We ran PBE on yttrium indium nitride (YInN₂) in P4̄m2 and found that its lowest ω_opt(Γ) (< 0 if imaginary) is 130.8 cm^-1.